Simulation summary

the orthorhombic PrRh2B2 (111) surface (Fddd) was studied in RPBE, where its ΔE‡(N2* dissociation, RPBE) equals 0.93 eV, its dissociative adsorption barrier of gas-phase N2 (RPBE) equals 0.86 eV, its RPBE dissociative adsorption energy of N2 (adjacent fragments) equals -1.32 eV, its RPBE energy of the N2 dissociation transition state relative to the gas-phase molecule and clean surface equals 0.84 eV and its RPBE molecular adsorption energy of N2 equals -0.09 eV.
the hexagonal YNi4Cu (0001) surface (P6/mmm) was studied in RPBE (remark: on the Ni side of (0001), nearest to Ni), where its ΔE‡(N2* dissociation, RPBE) equals 2.85 eV, its dissociative adsorption barrier of gas-phase N2 (RPBE) equals 2.54 eV, its RPBE dissociative adsorption energy of N2 (adjacent fragments) equals 1.21 eV and its RPBE energy of the N2 dissociation transition state relative to the gas-phase molecule and clean surface equals 2.54 eV.